Simulation summary

Calculations on V_O^{×} in bismuth oxysulfide (Fmmm, No. 69) (25 atoms per supercell, pure elements as reference) with optB88-vdW (remark: doubtful: it includes the strain energy of another functional's geometry) yield a ΔEf of 3.68 eV.
Calculations on V_N^{×} (next to 6 Zr) in Zr2TiN3 (P-3m1, No. 164) (24 atoms per supercell, pure elements as reference) with GGA-PBE yield a ΔEf of 3.21 eV.
Calculations on V_Cl^{×} (site 2 of 3) in Cs6Cl5Br (Cmmm, No. 65) (24 atoms per supercell, pure elements as reference) with MS2 (remark: doubtful: it includes the strain energy of another functional's geometry) yield a ΔEf of 4.54 eV.
Calculations on a neutral Hg-on-Zn antisite in HgZnSe2 (R3m) (28-atom cell, from the pure elements) with LDA (remark: doubtful: it includes the strain energy of another functional's geometry) yield a ΔEf of 0.62 eV.
Calculations on V_Ca^{×} in antiperovskite SnCa3O (Pm-3m, No. 221) (35 atoms per supercell, pure elements as reference) with GGA-PBE (remark: doubtful: it includes the strain energy of another functional's geometry) yield a ΔEf of 1.99 eV.
With GGA-PBEsol, we obtain for V_Ru^{×} in ruthenium oxide (P42/mnm, No. 136) (+1% biaxial (001) strain, 24-atom supercell, Ru-rich conditions) a ΔEf of 2.75 eV.
Calculations on a neutral Hg vacancy in HgZnS2 (P3m1) (36-atom cell, from the pure elements) with GGA-PBEsol yield a ΔEf of 2.12 eV.
With LDA, we obtain for V_Se^{×} (next to 3 Ti) in Sn2TiS4Se2 (P3m1, No. 156) (36 atoms per supercell, pure elements as reference) (remark: doubtful: it includes the strain energy of another functional's geometry) a ΔEf of 2.07 eV.
Calculations on Na_Li^{×} in Nb2LiNaO6 (R3, No. 146) (40 atoms per supercell, pure elements as reference) with GGA-PBE (remark: doubtful: it includes the strain energy of another functional's geometry) yield a ΔEf of 0.48 eV.
With AM05, we obtain for V_Se^{×} in Zn2SSe (R3m, No. 160) (28 atoms per supercell, pure elements as reference) (remark: doubtful: it includes the strain energy of another functional's geometry) a ΔEf of 3.04 eV.
Calculations on V_Al^{×} (next to 2 As and 2 P) in Al2GaPAs2 (Cm, No. 8) (36 atoms per supercell, pure elements as reference) with MACE-MPA-0+D3(BJ) (machine-learned potential) yield a ΔEf of 3.49 eV.
With r²SCAN, we obtain for V_W^{×} (site 1 of 2) in MoW3Si8 (P2/m, No. 10) (24 atoms per supercell, pure elements as reference) a ΔEf of 3.50 eV.